Computed values

[hybrid DFT (HSE06)] α-quartz SiO2 in P3221, As on Si's site next to B on Si's site, charge -1, spin 1/2, about C1 symmetry, nucleus: O with 1 Si at 1.61 Å and 1 As at 1.76 Å, 1.76 Å from the atom with the most spin (remark: this charge is never the stable one): p contribution to the site's PAW-sphere spin magnetisation = 0.020 electrons